Computed values

Mg3Nb6O11 (0001) (P-3m1) by r²SCAN → surface formation energy 1.62 J m-2
Mg2O6SbSc (0001) (R-3) by r²SCAN (remark: may be polar) → surface formation energy 2.92 J m-2
Cs8I6Pd (1 0 3) (I4/mmm) by r2SCAN+rVV10 → surface formation energy 0.24 J m-2
GaGd7NbO32V7 (0 1 0) (Cm) by r²SCAN → surface formation energy 0.57 J m-2
AsCo3GaSiTa3 (1 1 1) (P2_12_12_1), spin polarisation off by r²SCAN → surface formation energy 2.53 J m-2
BOTi3 (0 1 0) (Cmcm) by r²SCAN → surface formation energy 1.61 J m-2
C8Sc6Ta3 (2-1-12) (P-31m) by r²SCAN → surface formation energy 1.50 J m-2
Zr4W5Mo3 (R-3m), (11-20) surface by r²SCAN → surface formation energy 3.04 J m-2
CuNi4O5 (2 0 1) (C2/m) by r2SCAN+U → surface formation energy 0.89 J m-2
VW (1 1 0) (Fd-3m) by GGA-PBEsol → surface formation energy 3.20 J m-2
half-Heusler TiIrAs (F-43m), (110) surface by r²SCAN → surface formation energy 1.90 J m-2
NbO6RbTe (1 1 0) (Imma) by r²SCAN → surface formation energy 1.11 J m-2
Co3NiPt5 (2 0 1) (C2) by r²SCAN → surface formation energy 1.74 J m-2
GeSSe (1 0 0) (P2_1/c) by r2SCAN+D4 → surface formation energy 0.11 J m-2
IrMgTaZn (1 0 0) (F-43m) by r²SCAN → surface formation energy 1.83 J m-2
Be3N3Ta (0001) (P6_3/mmc) by r²SCAN → surface formation energy 1.13 J m-2
Ag8Ba3Pt7 (20-21) (P-62m) by r²SCAN → surface formation energy 1.16 J m-2
barium tantalum oxynitride (BaTaO2N) (Cmc2_1), (0 1 0) surface plane by r2SCAN+rVV10 → surface formation energy 0.58 J m-2
Ba2O6TaTl (3 3 1) (Fm-3m) by r²SCAN (remark: may be polar) → surface formation energy 1.13 J m-2
Nb3S3Se (1 0 1) (Cm) by r2SCAN+rVV10 → surface formation energy 0.62 J m-2
RbScO2 (P63/mmc), (10-12) surface by r2SCAN+rVV10 → surface formation energy 0.90 J m-2
BiNiSe (0 1 2) (Pmn2_1) by r2SCAN+rVV10 → surface formation energy 0.71 J m-2
CF2O4S (2 0 1) (P4_2cm) by r2SCAN+rVV10 → surface formation energy 0.11 J m-2
AgF8InZr (0 0 1) (P-1) by r²SCAN (remark: may be polar) → surface formation energy 0.80 J m-2
CaLaN3 (2 0 1) (Cmcm) by r²SCAN → surface formation energy 0.72 J m-2
Ge23Sn8TcTe32 (2 0 1) (Cm) by r2SCAN+rVV10 → surface formation energy 0.39 J m-2
ThSi (Cmcm), (041) surface by r2SCAN+rVV10 → surface formation energy 1.38 J m-2
MoS3Se11V6 (0001) (R3) by r2SCAN+D4 → surface formation energy 0.16 J m-2
GeLaPt (1 0 1) (I4_1md) by GGA-PBEsol → surface formation energy 1.26 J m-2
F27H24K3Mg7N6Ru2 (10-11) (P-3) by r²SCAN (remark: may be polar) → surface formation energy 0.80 J m-2
BeO4Rh2 (0 1 0) (Pnma) by r²SCAN (remark: may be polar) → surface formation energy 2.27 J m-2
Cs2CuTe4V (0 1 3) (Fddd) by r2SCAN+rVV10 → surface formation energy 0.25 J m-2